Computed values

Ti3TaC (space group Pm-3m) / SevenNet-l3i5 (machine-learned potential) / lowest ω_opt(Γ) (< 0 if imaginary): 113.9 1/cm
ordered Cd₀.₂Mg₀.₈S₀.₈Se₀.₂ (space group I4̄m2, tetragonal), -4.5% biaxial strain in the (110) plane, other dimensions held / DFT (PBEsol) / lowest ω_opt(Γ) (< 0 if imaginary): 41.53 1/cm / average high-frequency dielectric constant: 4.666 / mean long-wavelength refractive index: 2.160
TaTiSiC3 (space group P3m1) / r2SCAN meta-GGA / lowest ω_opt(Γ) (< 0 if imaginary): 104.2 1/cm
Nb₂CuC (space group R3̄m, rhombohedral), on the lattice of Nb2AuC / SevenNet-0 (machine-learned potential) / lowest ω_opt(Γ) (< 0 if imaginary): 85.37 1/cm